WC predicts that Ba2CuO2F2 [I4/mmm, tetragonal] has a K0 of 91 GPa.
DFT-HSE06 gives MgPb2ZnSe4 [P-42m, tetragonal] (cell parameters taken from MgCd2ZnSe4) a theoretical bandgap energy of 0.58 eV.
DFT-r2SCAN gives Mg2Zn3Te5 [I-4m2, tetragonal] a softest optical mode frequency at q = 0 (negative if unstable) of 35.05 1/cm.
DFT-PBEsol gives InAl2P3 [I-4m2, tetragonal] (remark: without LO-TO splitting) a highest-frequency Γ mode without LO–TO splitting of 428 1/cm.
DFT (LDA) gives AgSc2AsSe2 [I-4m2, tetragonal] a formation energy from the elements of -0.88 eV/atom.
DD-RSH-CAM predicts that MgF2 [Pa-3, cubic] has a theoretical min. direct gap of 13.89 eV. Measurements on MgF2 (P42/mnm) find a band gap of 12.2 eV.
DFT-PBEsol predicts that AlVO4 [Cmcm, orthorhombic] has a G_VRH of 70.16 GPa, a Young's modulus (Voigt–Reuss–Hill average) of 174.6 GPa, a Voigt-Reuss-Hill Poisson ratio ν_VRH of 0.244, a polycrystalline P-wave velocity of 7.545 km s⁻¹ and a vt (polycrystal) of 4.390 km s⁻¹.
DFT-r2SCAN gives CdHgSTe [R3m, rhombohedral] ((10-10) plane strained biaxially by -1.2%) an elastic strain energy of 1.622 meV/atom and a direction-averaged in-plane stress σip (positive for tension) of -0.755 GPa.
DFT-r2SCAN predicts that Nb2O5 [C2/m] (+3% uniaxial strain along [001], other dimensions held) has a low-frequency dielectric constant of 35.4. When unstrained Nb2O5 (amorphous) is measured, the static permittivity is 40.
PBEsol+SOC predicts that BaMgSiSn2 [I-4m2, tetragonal] (cell parameters taken from BaMgGaSn2) has a N(E) within ~0.2 eV of EF of 0.316 states/eV per atom.
rigid-ion Morse (force field) gives Sr2ZrTiO6 [C2/m, monoclinic] a K0 of 163 GPa.
SCAN predicts that Pt3Al [Fm-3m, cubic] has a N(E) within ~0.2 eV of EF of 0.566 states/eV per atom and an average vF of 4.303 10⁵ m/s.
DFT (LDA) predicts that ZrNbCSi [P-3m1] has an atomic volume of 14.6 Å³ per atom.
DFT-r2SCAN predicts that Mg2Zn3S4Te [R3m, rhombohedral] ((0001) plane strained biaxially by +0.75%) (remark: without LO-TO splitting) has a highest-frequency Γ mode without LO–TO splitting of 398 1/cm.
DFT-r2SCAN gives Hf2V2N3 [I4/mmm, tetragonal] a formation energy from the elements of -1.39 eV/atom.
v2-sregTM predicts that Nb4S3Se5 [P3m1, trigonal] (+1.2% uniaxial deformation along [1-100]) has a N(E) within ~0.4 eV of EF of 0.724 states/eV per atom.